First-principles data

compound & symmetry & method & rms Fermi velocity [×10⁶ m/s] & ħω_ln [meV] & Allen–Dynes root-mean-square phonon frequency ω2 [meV] & λ⟨(ħω)²⟩ [meV²] & phonon energy at which the cumulative electron-phonon coupling λ(ω) reaches half its total [meV] & maximum phonon energy [meV] \\
\hline
Au (gold) & Fm-3m & PBEsol + SOC & 1.27 & 8.9 & 10 & 20 & 9.3 & 19 \\